{"compound": "Nb3Te4", "space_group": "P63/m", "system": "(0001) surface, 9.1 Å film", "method": "PET-OMAD-S (machine-learned potential)", "surface energy [J m⁻²]": 0.9}
{"compound": "monoclinic Sn2Pb6Se5TeS2", "space_group": "Pm, monoclinic", "method": "r²SCAN", "remark": "doubtful: it includes the strain energy of another functional's geometry", "Sn2Pb6Se5Te3–Sn2Pb6Se5S3 mixing energy (Pm endmembers as reference) [meV per atom]": 11.71}
{"compound": "monoclinic In4AlP5", "space_group": "Cm, monoclinic", "system": "Pb atom occupying an In lattice site (site 2 of 4), 1 of 12 replaced", "method": "GGA-PBE", "remark": "doubtful: it includes the strain energy of another functional's geometry", "substitution energy [eV]": 1.5}
{"compound": "ZnO", "space_group": "Immm", "system": "neutral Zn vacancy, under -1% of biaxial strain in the (110) plane, 32-atom cell, O-rich", "method": "PBE+D3(BJ)", "remark": "doubtful: it includes the strain energy of another functional's geometry", "ΔEf [eV]": 1.3}